Calculated properties

According to r2SCAN+rVV10//rev-vdW-DF2, H2O(ads) on Ru(10-15) at a preadsorbed p-cymene coverage of 0.6 nm⁻² (1.69 nm² cell, cymene: p-cymene) (remark: the same calculation in rev-vdW-DF2 missed its lab check on clean surfaces; the search may have missed a lower arrangement of the layer; the clean surface's cell may differ in width) has an E_ads − E_ads(clean surface), positive if weaker of 0.06 eV. According to r2SCAN+rVV10//rev-vdW-DF2, CH3CH2O adsorbed on Mo(110) precovered with 2.9 (CH3)3CN per nm² (1.75 nm² cell) (remark: the same calculation in rev-vdW-DF2 missed its lab check on clean surfaces; the clean surface's cell may differ in width) has an E_ads − E_ads(clean surface), positive if weaker of 0.41 eV. According to RPBE//rev-vdW-DF2, Cu(P(CH3)3)(acac) adsorbed on Al-terminated θ-CuAl2(001) precovered with 5.5 C2H5 per nm² (1.83 nm² cell, acac: acetylacetonate) (remark: the same calculation in rev-vdW-DF2 missed its lab check on clean surfaces; the surface itself rearranges; an adsorbed state may be short-lived; it may split as it lands; a bond is so stretched that an adsorbate may be little more than its pieces; the clean surface was searched harder than the layer; it binds differently on the clean surface) has an E_ads − E_ads(clean surface), positive if weaker of 2.21 eV. At the RPBE//rev-vdW-DF2 level, Al(CH3)2Cl adsorbed on Al-terminated Al3Ti(110) with 17.1 × 10¹⁴ atoms/cm² of predeposited Al (cell cross-section 1.4 nm^2) (remark: the same calculation in rev-vdW-DF2 missed its lab check on clean surfaces; an adsorbate has partly split; an adsorbed state may be short-lived) shows an E_ads − E_ads(clean surface), positive if weaker of -0.02 eV.